First-principles data

Calculations on an orthorhombic (Pca2_1) Hf<sub>0.5</sub>Zr<sub>0.5</sub>O<sub>2</sub>(111) ferroelectric capacitor with Ru(0001) electrodes at zero bias (6 cation planes thick, ordered alloy, hcp Ru strained to fit the film, abrupt single-domain model, polarization counted from cubic fluorite, with Sn in place of all the outermost cations at its top interface, polarized away from the top interface) with PBEsol on r²SCAN+rVV10 geometries (remark: not checked against measurements; the film became distorted at an interface) yield an internal electric field along the film normal (positive along the polarization) of -2.4 MV/cm.